First-principles data

Within r2SCAN meta-GGA, hexagonal ZrMn6GaSn5 (P-6m2) is found to have a net spin moment of 0.00 μB per atom.
YCoGa (C2/m) was studied in r2SCAN meta-GGA, where its net spin moment equals 0.00 μB per atom.